{"formula": "Bi4Cd2PbSn", "sg": "I-4, #82", "xc": "SCAN", "remark": "doubtful: it includes the strain energy of another functional's geometry", "energy relative to the composition-weighted average of CdSnBi2 and CdPbBi2 in their I-42d forms [meV per atom]": -0.499}